Computed values

[r2SCAN meta-GGA] amorphous Ga-Zn oxide (Ga:Zn = 5:1), Ga atom (bonded to 6 O; 3.33 Å from the defect) at an O vacancy holding two H (charge 0; as two H on metals; the missing O was bonded to 3 Ga; nearest metals Ga at 1.7 Å, Ga at 1.9 Å, Ga at 2.0 Å, Ga at 3.2 Å and Zn at 3.2 Å) (remark: not checked against measurements; a learned potential made the glass; includes a lasting rearrangement of the glass; with the core hole its sign may differ): initial-state Ga 1s binding-energy shift (relative to its element's mean in the defect-free film) = -0.33 eV, initial-state Ga 1s binding-energy shift (relative to the same atom without the defect) = 0.01 eV